Within r2SCAN+rVV10, N-doped m-Hf0.5Zr0.5O2 (P21/c), 3.12% of anion sites substituted, with 1.56% compensating O vacancies (on a (111) polar-phase template at 0% epitaxial strain, in its own energetically favored orientation, one Hf16Zr16O61N2 quasirandom configuration) (remark: not checked against measurements; the monoclinic phase is strongly distorted) is found to have a shortest cell edge in the pseudocubic setting of 5.081 Å, an intermediate edge length of the pseudocubic cell of 5.178 Å and a longest pseudocubic lattice parameter of 5.389 Å.
Within PBEsol ΔSCF on HSE06 geometries, a Ga atom (bonded to 4 N at 1.84 to 2.03 Å; 1.8 Å from the defect's centre; 1.3 Å into the GaN from the interface at the N face (000-1) of GaN) at an N dangling bond (backed by three Ga) (charge -1; 0.8 Å into the GaN from the interface at the N face (000-1) of GaN) in a stack of polar-oriented GaN with Si3N4 overlayers (remark: atoms' shifts narrowly missed their lab check; one small model of the interface) is found to have a shift in the gallium 2p core-electron binding energy from its mean inside the pristine GaN of -0.39 eV, an initial-state contribution to the Ga 2p core-level shift relative to the mean line position inside defect-free GaN of -0.45 eV and a final-state shift ΔE_fin(Ga 2p) relative to the defect-free GaN interior mean of 0.06 eV.
Within GGA-PBEsol, the band of the Si-O stretch of OH bonded to Si and Zr (one mode per cell) at the reacting site after the step O-SiMe3* + ZrCl4 → O-ZrCl3* + SiMe3Cl (earlier: SiMe3(NMe2) binds at O-H and loses NMe2 as HNMe2) on α-cristobalite SiO2(101) surface with 4.9 single silanol groups per nm² (slab model with a cell area of 1.6 nm²) (remark: the product may have lower forms) is found to have an average length of the stretching bonds of 1.681 Å.
A defect pair of a S-on-O substitution and a Nb-on-Hf substitution in monoclinic HfO2 (lowest-energy configuration for each charge state) was studied in DD-r2SCAN (remark: not checked against measurements), where its relaxation volume in charge state -1 with the Fermi level at the valence band maximum equals 5.0 Å^3 and its relaxation volume for q = -1, EF at the CBM equals 3.7 Å^3.